am-In2O3, nearest metal to an H on metal at an O vacancy holding one H (charge -1; with two electrons trapped on metals) by LAK ΔSCF on r2SCAN geometries (remark: not checked against measurements; a learned potential made the glass; most sites may ionize in a larger cell; some sites aren't minima in HSE06; some sites include a lasting rearrangement of the glass; most sites are probably less stable than at charge +1) → 1σ of the In 3d CLS (N = 9 sites with In as that atom) 0.22 eV
a-Al2O3/a-InGaZn4O7 stack, Ga atom (bonded to 4 O at 1.83 to 1.90 Å; 3.0 Å from the defect's centre; 3.5 Å into the amorphous InGaZn4O7 from the interface) at an O vacancy (charge +2; 1.0 Å into the amorphous InGaZn4O7 from the interface) in a stack by HSE06 ΔSCF (remark: atoms' shifts narrowly missed their lab check; one small model of the interface; includes a wider rearrangement of the stack) → EB(Ga 2p, with defect) − EB(Ga 2p, same atom without defect) 0.01 eV
bare Cu(111), surface Cu atom (bonded to 9 Cu, and to S of the adsorbate; level with the adsorbate-free surface's top heavy atom) beside intact adsorbed SF4, coverage 1.14 per nm² by r2SCAN ΔSCF on r2SCAN+rVV10 geometries (remark: its lab check passed, but had no case like this) → Cu 2p3/2 binding energy (referenced to the Fermi level, calibrated to one measured line) 933.02 eV, EB(Cu 2p3/2) − EB(substrate Cu 2p3/2) 0.21 eV, Cu 2p3/2 initial-state shift vs. the substrate line 0.32 eV, relaxation contribution to the Cu 2p3/2 chemical shift with respect to the substrate peak -0.11 eV
metal-insulator-metal stack (amorphous HfO2, W(110) electrodes, O excess of 6.2 atoms/nm²), O atom (bonded to 4 Hf at 2.11 to 2.32 Å; 2.5 Å from the defect's centre; 3.5 Å into the amorphous HfO2 from the electrode's outer plane) at H on O's site (1.3 Å outside the electrode's outer plane) in a stack by LAK ΔSCF on r2SCAN geometries (remark: atoms' shifts narrowly missed their lab check; one small model of the interface; the stack has a lower, rebuilt form; the shift's zero is unsure by a few tenths of an eV) → EB(O 1s) − ⟨EB⟩(O 1s in defect-free amorphous HfO2, 3–5.5 Å from the metal) 0.04 eV
a Si dangling bond (backed by two Si and one O) near the interface of HfSiO4 on Si(001), 0.7 Å into the Si from interface 1, the upper (001) face of Si against HfSiO4, total charge 0, reaction: Si-H + H′2 → Si-H′ + HH′ by RPBE + transition-state theory with a kT/h prefactor (remark: one path at one site in one model; the products have a lower arrangement; the same calculation in HSE06 missed its lab check) → log10 k_−1 (k_−1 in s⁻¹, reverse step, ZPE-corrected) at 125 °C -9.3, log10 k_−1 (k_−1 in s⁻¹, reverse step, ZPE-corrected) at 400 °C 0.0
LaF3(0001), ligand transfer F* + AlCl(CH3)2 → CH3* + AlFCl(CH3), which hands CH3 to a top La atom (originally bonded to 9 F; already with 2 CH3 in place of as many F), 1.33 nm² cell by HSE06-D3(BJ)//r2SCAN+rVV10 (remark: not checked against measurements) → pre-reaction adsorption energy, negative for a bound state -1.94 eV, E(adsorbed products) − E(separated reactants) -1.11 eV
hydroxylated hexagonal La2O3(0001), with 10.0 OH per nm², surface O atom (bonded to 2 H and 2 La; donating 2 H bonds to O; 0.3 Å above the adsorbate-free surface's top heavy atom) beside reacted HCl (split into Cl (on La) and H (on O)), coverage 0.83 per nm² by r2SCAN on r2SCAN+rVV10 geometries (remark: one of several forms of this termination; the surface is metastable, as it has a lower form; other products may be lower; a little less sure, as it converged slowly) → Bader atomic charge q(O) in the core-hole final state, hole charge counted -0.86 e
gaseous Zr(MeCp)2(OMe), name: methoxobis(methylcyclopentadienyl)zirconium by G0W0@ωB97X-D3(BJ)//ωB97X-D3(BJ) (remark: not checked against measurements) → IE of occupied level 7, numbered from the top with degenerate levels merged 10.1 eV, IE of occupied level 8, numbered from the top with degenerate levels merged 12.2 eV, IE of occupied level 9, numbered from the top with degenerate levels merged 12.3 eV, IE of occupied level 10, numbered from the top with degenerate levels merged 12.6 eV, IE of occupied level 11, numbered from the top with degenerate levels merged 13.1 eV, IE of occupied level 12, numbered from the top with degenerate levels merged 13.4 eV
initially bare rutile SnO2(110), after replacing 4.7 O per nm² by 2 Br each, reaction O(surface) + 2 HBr(g) → 2 Br(surface) + H2O(g), 1.29 nm² cell by r2SCAN+rVV10 (remark: not checked against measurements; sensitive to the slab's thickness) → ΔEr averaged over coverage from 0 to this value -1.59 eV, interval-averaged reaction energy (coverage from 3.1/nm² to the current coverage) -0.34 eV
Si28B6P4O75 glass (a borophosphosilicate with Si, B and P in the atomic proportions 14:3:2), reaction Si-O + H2S → Si-SH + H-O of one molecule with one Si-O bond, local geometry of one site selected for a low transition state: Si–O 1.62 Å, Si–O–Si 144°, 4 O nearest neighbours at the attacked Si, 2 Si at the leaving O by r2SCAN on r2SCAN+rVV10 geometries (remark: not checked against measurements; the glass is a bond-switching model) → pre-reactive complex energy relative to the separated reactants (free molecule and empty glass) 0.00 eV
a Ga vacancy near the interface of pseudomorphic Al0.25Ga0.75N on GaN(0001), 1.6 Å into the GaN from interface 2, the N face, (000-1), of GaN against Al0.25Ga0.75N, at a site bonded to 4 N by DFT-HSE06 (remark: one site in one model; the defect moves or rebonds away from this site; a broken-symmetry spin state; this method missed its lab check) → defect effective U parameter centered on charge state +2 -0.11 eV, defect effective U parameter centered on charge state +1 -0.18 eV
galena (lead sulphide) in Fm-3m, no. 225, Bi_Pb defect by HSE06 + a hydrogenic model with r2SCAN's band mass (remark: spin-orbit coupling matters here, and is left out; this method missed its lab check) → (1+/0) CTL above the VBM 0.80 eV, (1+/0) CTL below the CBM 0.00 eV
4H-silicon carbide, silicon monovacancy next to substitutional vanadium on the silicon site, lowest-energy structure taken separately for each charge by DFT-HSE06 (remark: the spin is unsure; not checked against measurements) → shift of the defect formation energy on -1.5% hydrostatic volume change, q = -3, Fermi level pinned at the valence band maximum 148 meV, shift of the defect formation energy on +1.5% hydrostatic volume change, q = -3, Fermi level pinned at the valence band maximum -162 meV, E_form(ε_biax = -2%) − E_form(ε_biax = 0), (001) plane, q = -3, EF = EV 206 meV, E_form(ε_biax = +2%) − E_form(ε_biax = 0), (001) plane, q = -3, EF = EV -890 meV, strain-induced shift in formation energy for the lowest-energy defect orientation, uniaxial stress along [100], -1% strain, q = -3, EF = E_VBM -130 meV, strain-induced shift in formation energy for the lowest-energy defect orientation, uniaxial stress along [100], +1% strain, q = -3, EF = E_VBM -252 meV
amorphous SiO2 with 4.1 × 10¹⁴ F atoms/cm², etch step (*O)3SiF + HF(g) + HF(g) → (*O)2SiF2 + *OH + HF(g) (HF breaking the Si-O back bond, with a second HF as the proton's relay), cleavage of the 1.64 Å bond of the Si initially coordinated by F at 1.56 Å and O at 1.61, 1.62 and 1.64 Å, cell area 1.45 nm² by transition-state theory on HSE06-D3(BJ)//r2SCAN+rVV10 with a CCSD(T) cluster correction (remark: r2SCAN+rVV10 missed its lab check on barriers; one patch of a glass that a learned potential made; one site of one small amorphous model; the surface is metastable, as it has a lower form) → log10(k/s⁻¹) for barrier crossing from the adsorbed state at 25 °C -5.4, log10(k/s⁻¹) for barrier crossing from the adsorbed state at 250 °C 2.0, log10(k/s⁻¹) for barrier crossing from the adsorbed state at 600 °C 5.9
titanium (Ti) in P6_3/mmc, no. 194, (11-27) surface, miscut from (0001), without reconstruction by DFT-PBEsol (remark: not checked against measurements) → electron work function 3.61 eV [measured: Ti (hcp, P63/mmc): work function 4.33 eV]
titanium disilicide (TiSi2) in Cmcm, no. 63, V_Si–N_i, vacancy on the 4c Si site whose nearest neighbor is Si at 2.51 Å, in a hole beside the vacant site by RPBE (remark: not checked against measurements) → formation energy relative to the most stable N site in the extreme Ti-rich limit, where a native defect has zero formation energy 0.22 eV, formation energy relative to the most stable N site in the extreme Si-rich limit, where a native defect has zero formation energy 1.56 eV, E_f − E_f,min for N sites at mid-range chemical potentials 0.22 eV